DFT results

| crystal | symmetry | method | width of hyperbolic range [eV] | mean interband ε2 from 800 to 2500 nm |
|---|---|---|---|---|
| Sc5Ni2Pd | I4/mcm, No. 140 | r2SCAN | 0.00 | 46 |
| Pt3Ag4 | C2/m, No. 12 | r2SCAN | 0.00 | 42 |
| YCu9Ag2 | R-3m | r2SCAN | 0.00 | 53 |
| Ni8Si2P | Immm | r2SCAN | 0.00 | 47 |